First-principles data

According to r²SCAN+SOC, TiW2MoSi8 (Cmmm) has a mean atomic volume of 13.5 Å3/atom.
At the HSE level, CdHg2Zn3Se6 (P3m1) shows a calculated minimum vertical band gap of 0.718 eV.
According to rVV10, SnZnSe2 (P6_3mc) has a conduction-band effective mass of 0.19 m_e.
At the DFT-LDA level, Sb2Se2BrCl (Pm) shows a highest Γ-point phonon frequency of the simulation cell of 223.8 cm^-1 and a mixing enthalpy with respect to P3m1 SbSeCl and P3m1 SbSeBr of 2.107 meV/atom.
According to DFT-LDA, BaPd2P4 (I4/mmm) (using the BaNi2P4 cell parameters) has a N(E) within ~0.2 eV of E_F of 0.273 states/eV per atom.
According to vdW-DF2, MnIr2Al (Fm-3m) (using the MnCo2Al cell parameters) (remark: without LO-TO splitting) has a maximum zone-center phonon frequency (no LO-TO splitting) of 397 cm^-1.
According to r²SCAN, W5Mo4 (C2/m) has a N(E) within ~0.2 eV of E_F of 0.457 states/eV per atom.
According to PET-OMat-S (machine-learned potential), Zn2ScSn (P4/mmm) has a frequency of the lowest Γ-point optical mode (negative values denote imaginary frequencies) of 77.81 cm^-1.